compound, symmetry, system, functional, remark, result
Fe6MoTi5, Immm, under uniaxial strain of +2.4% in the [100] direction, EAM (force field), -, mean atomic volume 14 Å³ per atom
SiGe7, Cm, -, AM05, -, enthalpy of formation 0.0 eV atom⁻¹
AuCu3-type YTl3, Pm-3m, -, HSE06, -, average DOS within approximately ±0.4 eV of the Fermi level 0.309 states/eV per atom
Sc5C3N, P63mc, -, PET-MAD-S 1.6+D3(BJ) (machine-learned potential), without LO-TO splitting, top zone-centre optical mode 624 cm-1